Simulation summary

1. low-density amorphous InGaZnO4 (4.75 g/cm³), O atom (neighbours Ga at 1.84 Å (which has 5 O), Ga at 1.87 Å (5 O), In at 2.09 Å (4 O)), sample 7, generated by quenching, no defect introduced: HSE06 ΔSCF on r2SCAN geometries (remark: not checked against measurements; a learned potential made the glass) O 1s core-level shift (CLS) from the mean O binding energy in the pristine film 0.21 eV